Simulation summary

Task: estimate the r2SCAN+rVV10 result for 6H-CdI2 [P-3m1].
Answer: shortest Cd–I distance 2.99 Å